Computed values

At the ωB97M-V//r2SCAN+rVV10 level, the reaction O-[C5H15N2Si]* + Ru(EtCp)2 → O-Ru(EtCp)* + [C5H15N2Si]EtCp (Ru(EtCp)2 = bis(ethylcyclopentadienyl)ruthenium) at a full inhibitor layer of tris(dimethylamino)(methyl)silane (bound by SiMe(NMe2)3 + H* → SiC5H15N2* + C2H7N; 1.4 per nm²) on a-SiO$_{2}$ with a surface OH coverage of 4.1 per nm² (1.45 nm² cell) (remark: not checked against measurements; from a constrained structure, not a true saddle; one patch of a glass that a learned potential made; the slab has a lower form) shows a saddle-point energy relative to the isolated reactants of 4.01 eV and an activation barrier relative to the adsorbed state of 5.03 eV. According to r2SCAN+rVV10, the reaction [C2H3O2]* + HfCp(NMe2)3 → NMe2* + [C2H3O2]Hf(C5H5)(NMe2)2* (HfCp(NMe2)3 = (cyclopentadienyl)tris(dimethylamido)hafnium) at a full inhibitor layer of acetic acid (bound by AcOH → C2H3O2* + ½ H2; 7.4 per nm²), less one molecule per cell, on pristine W(110) (1.48 nm² cell) (remark: not checked against measurements; from a constrained structure, not a true saddle) has a saddle-point energy relative to the isolated reactants of 5.82 eV and an activation barrier relative to the adsorbed state of 6.33 eV. According to ωB97M-V//r2SCAN+rVV10, the reaction SiMe2(nOct)(NMe2) → SiMe2(nOct)* + NMe2* (SiMe2(nOct)(NMe2) = (dimethylamino)dimethyl(octyl)silane) on a-Al$_{2}$O$_{3}$ with a surface OH coverage of 7.2 per nm² (2.22 nm² cell) (remark: r2SCAN+rVV10 missed its lab check on barriers; a lower path may exist; one patch of a glass that a learned potential made; the slab has a lower form) has a saddle-point energy relative to the isolated reactants of 0.43 eV. According to r2SCAN on r2SCAN+rVV10 geometries, the reaction Al-O + H2O → Al-OH + H-O of one molecule with one Al-O bond in vitreous MgAl$_{2}$O$_{4}$ (at one 1.83 Å bond picked for a low transition state, with the attacked Al bonded to 4 O, and the leaving O to 3 Al at angles of 112° and 131° to the bond) (remark: barely checked against measurements; a learned potential made the glass; other bonds change too; probably about 0.2 eV too low, to judge by coupled cluster on molecules; the search is unsure in glasses with a metal; includes a lasting rearrangement of the glass) has an E$_{TS}$ (vs. free gas + empty glass) of 0.15 eV. At the PBE0-D3(BJ) on r2SCAN+rVV10 geometries level, the reaction B-N + HF → B-F + H-N of one molecule with one B-N bond in amorphous sp²-bonded BN (at one 1.48 Å bond picked for a low transition state, with the attacked B bonded to 3 N, and the leaving N to 3 B at angles of 102° and 143° to the bond) (remark: barely checked against measurements; the glass is a bond-switching model; probably about 0.2 eV too low, to judge by coupled cluster on molecules; the highest of 2 saddles; the H passes by way of another atom) shows an E$_{TS}$ (vs. free gas + empty glass) of -0.36 eV and an activation energy relative to the molecule's lowest-energy state next to the bond of 0.08 eV. According to optB88-vdW//r2SCAN+rVV10, the reaction [C2H2N3]* + MoCl5 → Cl* + [C2H2N3]MoCl4* at a full inhibitor layer of 1,2,4-triazole (bound by triazole → C2H2N3* + ½ H2; 5.6 per nm²) on bare TiN(100) slab (1.78 nm² cell) (remark: not checked against measurements; from a constrained structure, not a true saddle) has a saddle-point energy relative to the isolated reactants of 3.55 eV. At the r2SCAN+rVV10 level, the reaction O-[C4H12NSi]* + HfCl4 → O-HfCl3* + [C4H12NSi]Cl* at a full inhibitor layer of bis(dimethylamino)dimethylsilane (bound by SiMe2(NMe2)2 + H* → SiC4H12N* + C2H7N; 2.3 per nm²), less one molecule per cell, on hydroxylated monoclinic ZrO2(-111), with 4.5 bridging OH per nm² (1.33 nm² cell) (remark: not checked against measurements) shows a saddle-point energy relative to the isolated reactants of -0.83 eV, an activation barrier relative to the adsorbed state of 2.46 eV and an energy of the adsorbed products relative to the separated reactants of -1.86 eV. According to optB88-vdW//r2SCAN+rVV10, the reaction Hf(OtBu)4 → C16H35HfO4* + H* (by C-H scission; Hf(OtBu)4 = tetrakis(tert-butoxo)hafnium) at a full inhibitor layer of aniline (bound by aniline → C6H6N* + ½ H2; 5.4 per nm²) on pristine Cu(111) (1.48 nm² cell) (remark: not checked against measurements; a surface atom is drawn up, over an unknown barrier; from a constrained structure, not a true saddle) has a saddle-point energy relative to the isolated reactants of 2.42 eV, an activation barrier relative to the adsorbed state of 3.43 eV and a ΔE$_{TS}$, inhibited minus uninhibited surface, each at its best site of 2.26 eV. At the HSE06-D3(BJ)//r2SCAN+rVV10 level, the reaction [C5H7O2]* + MoCl5 → Cl* + [C5H7O2]MoCl4* at a full inhibitor layer of acetylacetone (enol) (bound by Hacac + OH* → C5H7O2* + H2O; 3.1 per nm²) on a-Ta$_{2}$O$_{5}$ with a surface OH coverage of 4.7 per nm² (1.27 nm² cell) (remark: not checked against measurements; a higher saddle may lie on the way; an unconfirmed saddle; one patch of a glass that a learned potential made; the slab has a lower form) shows a saddle-point energy relative to the isolated reactants of 0.34 eV and an activation barrier relative to the adsorbed state of 1.45 eV. At the optB88-vdW//r2SCAN+rVV10 level, the reaction Hf(NMe2)4 → C8H23HfN4* + H* (by C-H scission; Hf(NMe2)4 = tetrakis(dimethylamido)hafnium) at a full inhibitor layer of chlorotrimethylsilane (bound by SiMe3Cl → SiC3H8Cl* + ½ H2; 1.9 per nm²), less one molecule per cell, on pristine Ru(0001) (1.57 nm² cell) (remark: not checked against measurements; the inhibitors move aside, over an unknown barrier; the reference layer relaxed to a lower form) shows a saddle-point energy relative to the isolated reactants of -1.37 eV, an activation barrier relative to the adsorbed state of 0.43 eV, a ΔE$_{TS}$, inhibited minus uninhibited surface, each at its best site of 1.36 eV and an energy of the adsorbed products relative to the separated reactants of -2.09 eV. According to PBE0-D3(BJ) on r2SCAN+rVV10 geometries, the reaction Si-C + HF → Si-F + H-C of one molecule with one Si-C bond in hydrogenated amorphous silicon carbonitride (SiCN:H) with 39% H (modelled as Si36N22C28H54) (mean over 3 typical bonds) (remark: barely checked against measurements; the glass is a bond-switching model; probably about 0.2 eV too low, to judge by coupled cluster on molecules) has an E$_{TS}$ (vs. free gas + empty glass) of 1.85 eV and an activation energy relative to the molecule's lowest-energy state next to the bond of 2.26 eV. At the rev-vdW-DF2//r2SCAN+rVV10 level, the reaction Mo(CO)6 → Mo(CO)6* (between the inhibitors) at a full inhibitor layer of pyridine (bound by pyridine → C5H4N* + ½ H2; 4.6 per nm²), less one molecule per cell, on pristine Mo(110) (1.54 nm² cell) (remark: not checked against measurements; the top may be a constrained point on the way into the layer) shows a saddle-point energy relative to the isolated reactants of -0.10 eV. According to HSE06-D3(BJ)//r2SCAN+rVV10, the reaction O-H* + Ru(tmm)(CO)3 → O-Ru(CO)3(tmm·H)* (Ru(tmm)(CO)3 = tricarbonyl(trimethylenemethane)ruthenium) at a full inhibitor layer of bis(dimethylamino)dimethylsilane (bound by SiMe2(NMe2)2 + H* → SiC4H12N* + C2H7N; 1.7 per nm²) on a-HfO$_{2}$ with a surface OH coverage of 6.7 per nm² (1.19 nm² cell) (remark: not checked against measurements; one patch of a glass that a learned potential made) has a saddle-point energy relative to the isolated reactants of 1.63 eV, an activation barrier relative to the adsorbed state of 2.24 eV, a ΔE$_{TS}$, inhibited minus uninhibited surface, each at its best site of 1.23 eV and an energy of the adsorbed products relative to the separated reactants of 1.10 eV. At the optB88-vdW//r2SCAN+rVV10 level, the reaction Ru(C6H6)(chd) → Ru(chd)* + C6H6* (Ru(C6H6)(chd) = (benzene)(1,3-cyclohexadiene)ruthenium) on pristine Co(0001) (0.84 nm² cell) (remark: r2SCAN+rVV10 missed its lab check on barriers; a higher saddle may lie on the way; crowded by its periodic images; the saddle may be that of another motion) shows a saddle-point energy relative to the isolated reactants of -1.43 eV. According to PBE0-D3(BJ) on r2SCAN+rVV10 geometries, the reaction Si-O + H2O → Si-OH + H-O of one molecule with one Si-O bond in borophosphosilicate glass with three B and two P to 14 Si (modelled as Si28B6P4O75) (lowest found in a search over such bonds) (remark: barely checked against measurements; the glass is a bond-switching model; probably about 0.2 eV too low, to judge by coupled cluster on molecules; the molecule may have easier ways to react) has an E$_{TS}$ (vs. free gas + empty glass) of 0.42 eV. At the r2SCAN+rVV10 level, the reaction Si-O + NH3 → Si-NH2 + H-O of one molecule with one Si-O bond in amorphous organosilicate dielectric (SiCOH) averaging 0.33 methyl groups per silicon atom (simulated as Si$_{30}$C$_{10}$O$_{55}$H$_{30}$) (at one 1.62 Å bond picked for a low transition state, with the attacked Si bonded to 4 O, and the leaving O to 2 Si at an angle of 122° to the bond) (remark: barely checked against measurements; the glass is a bond-switching model; probably about 0.2 eV too low, to judge by coupled cluster on molecules) shows an E$_{TS}$ (vs. free gas + empty glass) of 0.74 eV. According to PBE0-D3(BJ) on r2SCAN+rVV10 geometries, the reaction Si-O + HF → Si-F + H-O of one molecule with one Si-O bond in vitreous Si$_{2}$N$_{2}$O (at one 1.63 Å bond picked for a low transition state, with the attacked Si bonded to 3 O and 1 N, and the leaving O to 2 Si at an angle of 122° to the bond) (remark: barely checked against measurements; a learned potential made the glass; probably about 0.2 eV too low, to judge by coupled cluster on molecules; the attacked bond doesn't fully break) has an E$_{TS}$ (vs. free gas + empty glass) of 0.42 eV and an activation energy relative to the molecule's lowest-energy state next to the bond of 0.90 eV. At the r2SCAN on r2SCAN+rVV10 geometries level, the reaction Si-C + HBr → Si-Br + H-C of one molecule with one Si-C bond in a-SiBCN containing 8 at.% H (Si$_{28}$B$_{24}$N$_{54}$C$_{8}$H$_{10}$ cell) (at one 1.93 Å bond picked for a low transition state, with the attacked Si bonded to 3 N and 1 C, and the leaving C to 2 B and 2 Si at angles of 95°, 112° and 129° to the bond) (remark: barely checked against measurements; the glass is a bond-switching model; this glass's gap and easiest reactions may be those of defects; probably about 0.2 eV too low, to judge by coupled cluster on molecules) shows an E$_{TS}$ (vs. free gas + empty glass) of 1.40 eV and an activation energy relative to the molecule's lowest-energy state next to the bond of 1.59 eV. At the r2SCAN+rVV10 level, the reaction [C8H17O3P]H* + RuO4 → [C8H17O3P]ORuO2(OH)* at a full inhibitor layer of octylphosphonic acid (bound by OctPO3H2 + NH2* → PC8H18O3* + NH3; 4.3 per nm²) on non-crystalline Si$_{3}$N$_{4}$ with 4.3 surface NH$_{2}$ and 4.3 surface NH per square nanometer (1.16 nm² cell) (remark: not checked against measurements; its edge-sharing tetrahedra may be unusually reactive; one patch of a glass that a learned potential made; the slab has a lower form) shows a saddle-point energy relative to the isolated reactants of 0.56 eV, an activation barrier relative to the adsorbed state of 1.03 eV and an energy of the adsorbed products relative to the separated reactants of -1.57 eV. At the r2SCAN+rVV10 level, the reaction MoCl5 → MoCl5* (between the inhibitors) at a full inhibitor layer of butylphosphonic acid (bound by BuPO3H2 → PC4H10O3* + H*; 3.8 per nm²) on bare C54-TiSi2(001) (1.57 nm² cell) (remark: not checked against measurements; the slab has a lower form; the top may be a constrained point on the way into the layer) shows a saddle-point energy relative to the isolated reactants of -1.54 eV. At the optB88-vdW//r2SCAN+rVV10 level, the reaction Ru(tmm)(CO)3 → Ru(tmm)(CO)2* + CO* (Ru(tmm)(CO)3 = tricarbonyl(trimethylenemethane)ruthenium) at a full inhibitor layer of aniline (bound by aniline → aniline*; 1.8 per nm²) on pristine Pt(111) (1.67 nm² cell) (remark: not checked against measurements; the inhibitors move aside, over an unknown barrier; the top may be a constrained point on the way into the layer) shows a saddle-point energy relative to the isolated reactants of -0.18 eV and a ΔE$_{TS}$, inhibited minus uninhibited surface, each at its best site of 2.85 eV.